compound; space group; system; theory; remark; result
Zr2Fe3Ge; P63/mmc; spins ferromagnetic; PBE; -; "density of states within about 0.4 eV of the Fermi energy 0.654 states/eV per atom; spin polarization P close to the Fermi level -8.82 %; maximum site-projected spin moment 1.702 μB"
In3NAsSb; P3m1; -; r²SCAN; -; density of states within about 0.4 eV of the Fermi energy 0.127 states/eV per atom
HfFe6Ga6; Immm; -1.5% biaxial strain in the (001) plane; LAK; -; "density of states within about 0.4 eV of the Fermi energy 0.378 states/eV per atom; spin polarization P close to the Fermi level 5.34 %; maximum site-projected spin moment 2.493 μB"
Mo6AgS8; R-3; -; PBE; doubtful; density of states within about 0.4 eV of the Fermi energy 0.538 states/eV per atom
CrMnPGe; Cm; -2% uniaxial strain along [100]; PBEsol; doubtful; "density of states within about 0.4 eV of the Fermi energy 0.741 states/eV per atom; maximum site-projected spin moment 1.478 μB; E_strain 3.013 meV per atom; axial stress under uniaxial loading (tensile positive) -3.908 GPa"
ordered MnSn0.5Si0.5; P-6m2; -; PBE; doubtful; "density of states within about 0.4 eV of the Fermi energy 0.669 states/eV per atom; spin polarization P close to the Fermi level 11.87 %"
pyrite-type PdSe2; -; -; rev-vdW-DF2; -; density of states within about 0.4 eV of the Fermi energy 0.603 states/eV per atom
W3TaGeSi7; Imm2; -; PBEsol; -; density of states within about 0.4 eV of the Fermi energy 0.241 states/eV per atom
Ti2NbVO8; Immm; -; WC; -; "density of states within about 0.4 eV of the Fermi energy 0.358 states/eV per atom; spin polarization P close to the Fermi level 72.73 %; maximum site-projected spin moment 1.304 μB"
ZrV2H4; I41/a; -; PBEsol; -; density of states within about 0.4 eV of the Fermi energy 0.516 states/eV per atom
Hf3NbO8; Pmm2; -2.25% uniaxial strain along [001]; LDA; doubtful; density of states within about 0.4 eV of the Fermi energy 0.306 states/eV per atom
CdCo5O6; P3m1; at 8 GPa; PBEsol; -; "density of states within about 0.4 eV of the Fermi energy 0.939 states/eV per atom; spin polarization P close to the Fermi level -76.73 %; maximum site-projected spin moment 2.363 μB"
Zn2Cd3Sn3O8; P4mm; at 1 GPa; PBE+D3(BJ); -; density of states within about 0.4 eV of the Fermi energy 0.203 states/eV per atom
TaMoN2; P-6; +3% uniaxial strain along [11-20], other dimensions held; PBEsol; -; "density of states within about 0.4 eV of the Fermi energy 0.455 states/eV per atom; E_strain 13.34 meV per atom; axial stress under uniaxial loading (tensile positive) 12.88 GPa"
Ni4B3; C2/c; +2% biaxial strain in the (001) plane; LDA; -; "density of states within about 0.4 eV of the Fermi energy 0.433 states/eV per atom; E_strain 9.396 meV per atom; average in-plane normal stress (+ tensile, − compressive) 9.030 GPa"
Au; Fm-3m; -; rSCAN; -; density of states within about 0.4 eV of the Fermi energy 0.265 states/eV per atom